α-cristobalite SiO2(101) with 4.9 single silanols per nm², band of the torsion of OH bonded to Si (one mode per cell) at the reacting site before the step O-HfI3* + H2S → O-HfI2(SH)* + HI (earlier: HfI4 binds at O-H and loses I as HI), 1.6 nm² cell; r2SCAN+rVV10 (remark: not checked against measurements); IR band intensity per simulation cell (electric field along the surface normal) 0.1 km/mol